We ran PBEsol on the (001) surface of TaNb2CN2 (space group Immm) (18.7 Å film) and found that its mean distance to the nearest neighbour is 2.149 Å, its distance between the film's outermost nuclei is 17.03 Å and its shortest distance between two atoms is 2.064 Å.
When the (111) surface of Zr3Al (space group Pm-3m) (5.1 Å film) is calculated with LDA, the work function is 4.19 eV.
When Sr substituting for Ca in CaMn2PAs (space group P3m1) (1 in 6) is calculated with LDA, the density of states within about 0.4 eV of the Fermi level is 0.762 states/eV per atom, the spin polarisation near the Fermi level is 0.94 %, the net spin moment of the cell is 19.85 μB and the largest spin moment on one atom is 1.672 μB.
When As substituting for S (site 2 of 5) in ZrSn2S5Se (space group P3m1) (2.86% As) is calculated with PBE+D3(BJ), the calculated widest gap near the Fermi level is 0.326 eV and the calculated gap between filled and empty levels is 0.095 eV.
We ran PBE on the (11-20) surface plane of TlGaPAs (space group P3m1) (4.1 Å thick) and found that its ionization potential is 5.42 eV.
When a neutral Li interstitial in Al2TeSe (space group R3m) (28-atom cell, from the pure elements) is calculated with PET-OMat-S+D3(BJ) (machine-learned potential), the defect formation energy is -0.92 eV.
When the point defect P_Se (next to 3 Mo) in W₃MoS₄Se₄ (space group P-6m2) (1 in every 12 substituted) is calculated with GFN1-xTB (tight binding), the calculated widest gap near the Fermi level is 0.965 eV and the calculated gap between filled and empty levels is 0.000 eV.
When Zn₂SnSiN₄ (space group Pc) is calculated with PET-OMat-S (machine-learned potential), the energy of formation is -0.41 eV per atom.
When the point defect Cu_Fe in VFeB₂ (space group Amm2) (1 in every 7 substituted) is calculated with SevenNet-l3i5 (machine-learned potential), the substitution energy is 1.43 eV.
We ran LDA on CuNiAl₂ (space group P4/mmm) (remark: doubtful: it includes the strain energy of another functional's geometry) and found that its energy of mixing from NiAl and CuAl in the Pm-3m structure is -35.66 meV/atom.
When a nanosheet of beta-plumbous oxide (N = 3 layers) is calculated with PBE+D3(BJ), the cleavage energy is 0.41 J/m².
When the (11-20) surface plane of ordered AlP₀.₂As₀.₈ (space group R3m) (6.0 Å thick) is calculated with rev-vdW-DF2 (remark: doubtful: it includes the strain energy of another functional's geometry), the surface energy is 0.96 J/m².